Calculated properties

formula, case, functional, remark, result
a single C adatom on Ag(110), -, transition-state theory on PBEsol with r²SCAN+rVV10's prefactor, "the same calculation in r2SCAN+rVV10 missed its lab check on barriers; the adatom is metastable, as it's lower once it enters or rearranges the surface", k_hop per path along the easiest direction (T = 25 °C) 9.6e+08 s⁻¹; k_hop per path along the easiest direction (T = 100 °C) 5.5e+09 s⁻¹; k_hop per path along the easiest direction (T = 250 °C) 4.1e+10 s⁻¹; k_hop per path along the easiest direction (T = 400 °C) 1.2e+11 s⁻¹
bare monoclinic WO3(001), "ligand transfer O* + CCl4 → O-CCl3* + Cl*, which hands Cl to a top W atom (originally bonded to 5 O), 1.08 nm² cell", RPBE//r²SCAN+rVV10, not checked against measurements, "pre-reaction adsorption energy, negative for a bound state 0.52 eV; reaction energy referenced to the separated reactants 0.89 eV; best-site reaction energy, ΔE_r, with the separated reactants as the zero of energy 0.81 eV"
aluminum nitride, "Y_Al–V_Al, charge -3, atom: N with 3 Al at 1.77 to 2.13 Å and 1 Y at 2.08 Å, 2.1 Å from the defect", r2SCAN, -, N Bader charge q (ground state) -2.23 e; change in N Bader charge relative to the perfect crystal 0.17 e
gas-phase reaction ZnCl2 + (CH3)3CNH2 → Zn((CH3)3CNH)Cl + HCl, -, collision-limit rate theory on PW6B95-D3(BJ)//ωB97X-D3(BJ), "the same calculation in ωB97M-V missed its lab check on rates; no saddle was found, and the real rate may be far lower", "upper limit to log₁₀ k at 100 °C (high-pressure limit, k in cm³ molecule⁻¹ s⁻¹) -23.6; upper limit to log₁₀ k at 200 °C (high-pressure limit, k in cm³ molecule⁻¹ s⁻¹) -20.6; upper limit to log₁₀ k at 300 °C (high-pressure limit, k in cm³ molecule⁻¹ s⁻¹) -18.6; upper limit to log₁₀ k at 400 °C (high-pressure limit, k in cm³ molecule⁻¹ s⁻¹) -17.2"